DFT results

When Sc3TiIr4 (P4/mmm) is calculated with DFT-r2SCAN (remark: metallic, and in good metals electrons carry most of the heat), the Wiedemann–Franz electronic thermal conductivity at 300 K is 53 W/m-K, the B/G is 2.27, the v$_l$ is 4.93 km s⁻¹, the transverse speed of sound is 2.60 km s⁻¹, the average acoustic velocity is 2.90 km s⁻¹, the θ$_D$ is 342 K and the lower limit of lattice thermal conductivity is 0.88 W/m-K.
When CdGa$_4$As$_4$Se (R3m) is calculated with DFT-r2SCAN, the bulk modulus B$_0$ is 67 GPa.